We ran r²SCAN+rVV10 on one Cl atom on free-standing graphene with a six-atom hole (one ring) whose 6 rim atoms each carry one H and found that its zero-point correction to the barrier to pass through the sheet from where it lands is 0.01 eV.

We ran r²SCAN+rVV10 on one silicon atom on suspended graphene containing a single carbon vacancy (remark: only between two bound sites, not for getting free) and found that its zero-point correction to the barrier to pass through the sheet from where it lands is 0.00 eV.